Simulation summary

A defect pair of a S substitutional on N and the Al vacancy (S_N–V_Al) in AlN (aluminum nitride) (charge +1, spin 3/2, about Cs symmetry, nucleus: Al with 4 N at 1.87 to 1.88 Å, 1.88 Å from the atom with the most spin, mean of 2 alike) was studied in DD-PBE0 on HSE06 geometries (remark: the ground state is unsure), where its ²⁷Al nuclear quadrupole coupling constant (NQCC) equals -2.86 MHz and its Voronoi atomic spin population ρ equals 0.002 electrons.